- unimolecular decomposition of VO₂F(g) to VO₂(g) and F(g): CCSD(T)//ωB97X-D3(BJ) (remark: not checked against measurements; some of this molecule's thresholds have a large triples correction) 0 K bond dissociation energy 5.94 eV
- unimolecular decomposition of As(O)H(g) to AsO(g) and H(g): r2SCAN-D4//ωB97X-D3(BJ) (remark: not checked against measurements) 0 K bond dissociation energy 2.43 eV
- unimolecular decomposition of CHCl₃(g) to CCl₃(g) and H(g): B2GP-PLYP-D3(BJ)//ωB97X-D3(BJ) (remark: not checked against measurements) 0 K bond dissociation energy 3.85 eV
- gas-phase dissociation AsCl2(SMe) → AsCl2 + SMe: B2GP-PLYP-D3(BJ)//ωB97X-D3(BJ) (remark: not checked against measurements) 0 K bond dissociation energy 2.48 eV
- unimolecular decomposition of ScOCl(g) to ScCl(g) and O(g): r2SCAN-D4//ωB97X-D3(BJ) (remark: not checked against measurements; a ground state's spin is unsure) 0 K bond dissociation energy 7.24 eV
- loss of one Co atom from Co(SiH₃) to give SiH₃ in the gas phase: CCSD(T)//ωB97X-D3(BJ) (remark: not checked against measurements) 0 K bond dissociation energy 2.57 eV
- the gas-phase dissociation SiCpMe → SiCp + CH3: PBE0-D3(BJ)//ωB97X-D3(BJ) (remark: not checked against measurements) 0 K bond dissociation energy 2.84 eV
- the gas-phase dissociation InCl3(CO) → InCl2(CO) + Cl: CCSD(T)//ωB97X-D3(BJ) (remark: not checked against measurements) 0 K bond dissociation energy 3.85 eV
- gas-phase dissociation InH2(tBu) → InH(tBu) + H: ωB97M-V//ωB97X-D3(BJ) (remark: not checked against measurements) 0 K bond dissociation energy 2.98 eV
- gas-phase dissociation AlMe3(NMe3) → AlMe2(NMe3) + CH3: r2SCAN-D4//ωB97X-D3(BJ) (remark: not checked against measurements) 0 K bond dissociation energy 3.39 eV
- gas-phase dissociation WO2(OMe) → WO2 + OCH3: CCSD(T)//ωB97X-D3(BJ) (remark: not checked against measurements) 0 K bond dissociation energy 4.84 eV
- the gas-phase dissociation Si(NH2)(NMe2)2 → Si(NMe2)2 + NH2: ωB97M-V//ωB97X-D3(BJ) (remark: not checked against measurements) 0 K bond dissociation energy 2.40 eV
- unimolecular decomposition of In(O)H(g) to InH(g) and O(g): PBE0-D3(BJ)//ωB97X-D3(BJ) (remark: not checked against measurements) 0 K bond dissociation energy 3.24 eV
- gas-phase dissociation CoCl2(py) → CoCl(py) + Cl, py: pyridine: r2SCAN-D4//ωB97X-D3(BJ) (remark: not checked against measurements) 0 K bond dissociation energy 3.70 eV
- unimolecular decomposition of ReOCl(g) to ReO(g) and Cl(g): B2GP-PLYP-D3(BJ)//ωB97X-D3(BJ) (remark: not checked against measurements; a ground state's spin is unsure; lacks the spin-orbit correction) 0 K bond dissociation energy 4.71 eV
- unimolecular decomposition of MoF₃Cl₂(g) to MoF₃Cl(g) and Cl(g): B2GP-PLYP-D3(BJ)//ωB97X-D3(BJ) (remark: not checked against measurements) 0 K bond dissociation energy 2.50 eV
- the gas-phase dissociation PH2(OEt) → PH(OEt) + H: r2SCAN-D4//ωB97X-D3(BJ) (remark: not checked against measurements) 0 K bond dissociation energy 3.16 eV
- unimolecular decomposition of CH₂F₂(g) to CHF₂(g) and H(g): PBE0-D3(BJ)//ωB97X-D3(BJ) (remark: not checked against measurements) 0 K bond dissociation energy 4.11 eV
- the gas-phase dissociation SiFCl2Br → SiFClBr + Cl: r2SCAN-D4//ωB97X-D3(BJ) (remark: not checked against measurements) 0 K bond dissociation energy 4.62 eV
- the gas-phase dissociation WCl2(NH2) → WCl2 + NH2: r2SCAN-D4//ωB97X-D3(BJ) (remark: not checked against measurements; a ground state's spin is unsure) 0 K bond dissociation energy 4.20 eV
- the gas-phase dissociation ZnMe(SMe) → ZnMe + SMe: ωB97M-V//ωB97X-D3(BJ) (remark: not checked against measurements) 0 K bond dissociation energy 3.39 eV
- cleavage of the HfF–NH₃ bond in gas-phase HfF(NH₃): ωB97M-V//ωB97X-D3(BJ) (remark: not checked against measurements) 0 K bond dissociation energy 0.85 eV
- gas-phase dissociation SiMe2(OtBu) → SiMe(OtBu) + CH3: r2SCAN-D4//ωB97X-D3(BJ) (remark: not checked against measurements) 0 K bond dissociation energy 2.32 eV
- cleavage of the SiCl₂–SiH₃O bond in gas-phase SiCl₂(OSiH₃): ωB97M-V//ωB97X-D3(BJ) (remark: not checked against measurements) 0 K bond dissociation energy 3.61 eV
- the gas-phase dissociation SbEt → Sb + C2H5: CCSD(T)//ωB97X-D3(BJ) (remark: not checked against measurements) 0 K bond dissociation energy 1.83 eV
- unimolecular decomposition of SnCl₃(OCH₂CF₃)(g) to SnCl₂(OCH₂CF₃)(g) and Cl(g): r2SCAN-D4//ωB97X-D3(BJ) (remark: not checked against measurements) 0 K bond dissociation energy 3.43 eV
- the gas-phase dissociation BMe2(NCO) → BMe2 + NCO: r2SCAN-D4//ωB97X-D3(BJ) (remark: not checked against measurements) 0 K bond dissociation energy 5.63 eV
- P–S bond in gas-phase PS: r2SCAN-D4//ωB97X-D3(BJ) (remark: not checked against measurements) 0 K bond dissociation energy 4.55 eV
- the gas-phase dissociation SeMe(SiH3) → SeMe + SiH3: r2SCAN-D4//ωB97X-D3(BJ) (remark: not checked against measurements) 0 K bond dissociation energy 2.99 eV
- gas-phase dissociation Hf(vinyl)Cl3 → Hf(vinyl)Cl2 + Cl: CCSD(T)//ωB97X-D3(BJ) (remark: not checked against measurements) 0 K bond dissociation energy 5.24 eV
- cleavage of the ScCl₃–C₂H₄ bond in gas-phase ScCl₃(C₂H₄): B2GP-PLYP-D3(BJ)//ωB97X-D3(BJ) (remark: not checked against measurements) 0 K bond dissociation energy 0.88 eV
- gas-phase dissociation SnMe(OH)2 → SnMe(OH) + OH: B2GP-PLYP-D3(BJ)//ωB97X-D3(BJ) (remark: not checked against measurements) 0 K bond dissociation energy 2.37 eV